{"formula": "SiH2Cl2 on clean Ag(111)", "case": "coverage 0.87 × 10¹⁴ cm⁻², molecular state", "xc": "r²SCAN+rVV10", "shortest nonbonded distance from adsorbate Cl to surface Ag [Å]": 3.19, "largest change in Si-H bond length on adsorption [Å]": 0.010, "largest change in Si-Cl bond length on adsorption [Å]": 0.007}